Simulation summary

I6LaNaTl2 [R3, no. 146], zinc dopant on a sodium site, on 1 of 4 sublattice sites / PBEsol / net spin moment of the cell 1 μB / largest spin moment on one atom 0.281 μB
Ni3Si2Sr [P63/mmc, no. 194] / PBEsol / density of states within about 0.4 eV of the Fermi level 0.497 states/eV per atom
Mg4MnSTe4(100) [I-4, no. 82], t_film = 14.7 Å / PBEsol / ionization potential 5.0 eV
Pu4S3Se [Pm-3m, no. 221], neutral plutonium-site vacancy (next to 6 S), 32-site supercell / PBEsol / density of states within about 0.4 eV of the Fermi level 2.739 states/eV per atom / spin polarisation near the Fermi level 89.94 % / net spin moment of the cell 83.02 μB / largest spin moment on one atom 4.860 μB